First-principles data

Calculations on a two-dimensional crystal of cobalt(III) chloride (R-3) (3 layers) with DFT-LDA (remark: doubtful) yield an electron effective mass of 6.60 m_0.

Calculations on SiGeS2Se2 (P21) with rev-vdW-DF2 yield an electron effective mass of 0.80 m_0.

With vdW-DF3-opt1, we obtain for BaTaNO2 (Imma) an electron effective mass of 0.32 m_0.

With r2SCAN meta-GGA, we obtain for In3GaV4O16 (C2) (remark: doubtful) an electron effective mass of 2.59 m_0.

Calculations on InGa2P2Sb (Imm2) with r2SCAN meta-GGA yield an electron effective mass of 0.07 m_0.

Calculations on CsRb3Tl2Cl10 (Pmm2) with r2SCAN meta-GGA yield an electron effective mass of 0.65 m_0.

Calculations on ordered SnS0.5Se1.5 (Pmn21) with HSEsol (remark: doubtful) yield an electron effective mass of 0.33 m_0.

Calculations on Na2Pb2S3 (C2/m) with r2SCAN meta-GGA yield an electron effective mass of 0.48 m_0.